Calculated properties

HfZr₄C₅ [I4/mmm, #139]
functional: PBEsol + SOC
plasma energy (a): 3.0 eV
plasma energy (c): 3.0 eV

YTiPt₆ [P4/mmm, #123]
functional: PBEsol + SOC
plasma energy (a): 3.3 eV
plasma energy (c): 3.0 eV

ThRhSn [P-62m]
functional: PBEsol + SOC
plasma energy: 2.1 eV
root mean square Fermi speed: 0.39 ×10⁶ m/s
states of both spins at Fermi level: 0.23 per eV per atom
electron phonon coupling lambda: 0.16
transport electron phonon coupling: 0.17
phonon energy below which half of the transport coupling lies: 10 meV

Ca₂Cu₆P₅ [I4/mmm, #139]
functional: r2SCAN
plasma energy (a): 3.4 eV
plasma energy (c): 2.2 eV